First-principles data

Formula & Symmetry & Theory & Formation energy from the elements [eV per atom] \\
\hline
In3SnO6 & P-1 & r²SCAN+rVV10 & -1.79 \\
BiLaO$_2$Th & I4mm, No. 107 & HSE & -2.87 \\